DFT results

At the vdW-DF2 level, pyridine adsorbed on W(110), with half a layer of O in threefold hollows (2×1) (coverage 0.88 per nm², intact) shows a shortest bond from adsorbate N to surface W of 2.42 Å.